Simulation summary

Calculations on orthorhombic CdHgSe₃Zn [Imm2, No. 44] with AM05 yield a theoretical lowest direct band-gap energy E_dir of 0.298 eV.
Calculations on hexagonal ordered Hf₀.₅Zr₀.₅N [P-6m2, No. 187] with SCAN (remark: doubtful) yield a ⟨vF⟩ of 4.823 10⁵ m/s.
Calculations on monoclinic Se₅Te [C2, No. 5] with PBE+D3(BJ) yield a cell parameter a of 12.68 Å, a b-axis length of 4.085 Å, a lattice parameter c of 7.144 Å, a volumetric mass density of 5.641 g/cm³, an average distance from each atom to its closest neighbor of 2.491 Å and a conventional-cell β of 123.7 °.
With r2SCAN, we obtain for orthorhombic IrNiSi₂Ti₂ [Pmn2₁, No. 31] (biaxially strained by +1.5% in the (100) plane) a cell parameter a of 3.677 Å, a b-axis length of 6.312 Å, a lattice parameter c of 7.237 Å, a volumetric mass density of 7.963 g/cm³, an average distance from each atom to its closest neighbor of 2.442 Å and a minimum first-shell coordination distance d_min of Ir of 2.349 Å.
Calculations on tetragonal MgO₆Sb₂ [P-42₁m, No. 113] with MACE-MPA-0 (machine-learned potential) yield a lowest q = 0 optical phonon frequency ν_opt (minus sign if imaginary) of 104.7 cm-1.
With PBEsol, we obtain for rhombohedral CoFeLi₂O₄ [R-3m, No. 166] (remark: doubtful: the cells may be in different spin or electronic states, so their differences needn't come from the stated change) an average volume per atom of 7.9 Å³ per atom.
Calculations on RbN2 [I4/mmm] with PBEsol (remark: without LO-TO splitting) yield a highest optical phonon frequency at Γ of 1965 cm-1.
Calculations on orthorhombic Mn₃SeTe₂ [Imm2, No. 44] with PBE (remark: doubtful: it includes the strain energy of another functional's geometry) yield a ΔEf of -0.35 eV per atom.